Computed values

When the (010) surface of C12H10MgO5S (space group C2/c) (ending in S over 2 O, from the bulk band edges) is calculated with HSE06, the electron affinity is 2.02 eV. We ran r2SCAN+rVV10 on a dilute Al solute in Sb8Te9 (space group R-3m) (remark: it replaces Sb) and found that its heat of solution at saturation is 0.36 eV and its change of volume is -9.8 Å³ per solute atom. We ran r2SCAN on the (100) surface of Sc7Pd2Se2 (space group Imm2) (ending in Sc7Pd2Se2 over Sc7Pd2Se2) and found that its surface energy is 1.35 J/m². When H in an interstitial position (Hᵢ) in IrSiS (space group P2₁/c) is calculated with r2SCAN with HSE06 band edges (remark: further charges may be stable), the zero phonon line (hole capture at charge -1) is 1.34 eV, the relaxation energy (hole capture at charge -1) is 0.47 eV, the mean phonon energy (hole capture at charge -1) is 31 meV, the lower bound on the Huang Rhys factor (hole capture at charge -1) is 15.5, the classical barrier to nonradiative capture (hole capture at charge -1) is 0.39 eV and the emission peak if radiative (hole capture at charge -1) is 0.86 eV. When the (1 3 0) facet of K₂MnS₂ (space group Ibam) (terminated by K over a half layer of S and KS, from the bulk band edges) is calculated with r2SCAN+rVV10, the ionization potential is 2.87 eV. We ran r2SCAN+rVV10 on AcHICl (space group R3m) and found that its calculated least direct gap is 4.40 eV and its calculated band gap with spin-orbit coupling is 4.05 eV. We ran r2SCAN on the (100) surface of Au3SnP7 (space group P21/m) (ending in Au2Sn over 2 P, from the bulk band edges) and found that its ionization potential is 4.85 eV. When a chemically disordered alloy of Sc₀.₅Ca₀.₅Si (space group Cmcm) is calculated with r2SCAN, the energy of formation is -0.65 eV per atom.